Q: What does rev-vdW-DF2 give for AlMe3 adsorbed on the bare palladium (111) surface (not dissociated, surface concentration 0.95E14 cm-2) (remark: partly dissociated, with a bond stretched by over 18%)?
A: The shortest bond from adsorbate Al to surface Pd is 2.40 angstrom.